According to HSE03, the (1 0 0) face of SrRuIrGa2 (space group I-4m2, no. 119) (8.5 Å thin film) has a calculated electronic band gap of 0.00 eV.
At the r2SCAN+SOC level, the (1 0 0) face of BaSr2Ga2Si2 (space group Immm, no. 71) (10.4 Å thin film) shows a calculated electronic band gap of 0.00 eV.
At the r2SCAN+rVV10 level, a two-dimensional (2D) nanosheet of CaTlSCl (space group R3m, no. 160) (1-layer) shows a calculated electronic band gap of 3.24 eV.
At the LDA level, the (0 0 1) face of NaRhF6 (space group Fm-3m, no. 225) (8.3 Å thin film) shows a calculated electronic band gap of 0.00 eV.
According to HSE06, the (1 0 1) face of Rb2NiBr4Cl2 (space group I4/mmm, no. 139) (17.3 Å thin film) has a calculated electronic band gap of 0.93 eV.
At the HSE06 level, the (0 1 0) face of Cu2CdSiSe3Te (space group Cm, no. 8) (8.2 Å thin film) shows a calculated electronic band gap of 2.28 eV.
At the HSE06 level, CaRuNiSi2 (space group I-4m2, no. 119) shows a calculated electronic band gap of 0.00 eV.
According to r2SCAN+SOC, a two-dimensional (2D) nanosheet of ZrTe3 (space group P2_1/m, no. 11) (1-layer) has a calculated electronic band gap of 0.00 eV. Measurements on bulk ZrTe3 (monoclinic, P21/m) find a band gap of 0 eV (a metal, no gap).
According to LDA, the (0 1 0) face of MoCS (space group Cmc2_1, no. 36) (10.1 Å thin film) has a calculated electronic band gap of 0.00 eV.
According to HSE06, Co2ZrGe2 (space group I4/mmm, no. 139) has a calculated electronic band gap of 0.00 eV.
According to HSE06, the (0 1 0) face of Ba2AuCu (space group Amm2, no. 38) (6.8 Å thin film) has a calculated electronic band gap of 0.00 eV.
According to vdW-DF3-opt2, the (0 0 1) face of Na2HgF4 (space group C2/m, no. 12) (10.2 Å thin film) has a calculated electronic band gap of 2.47 eV.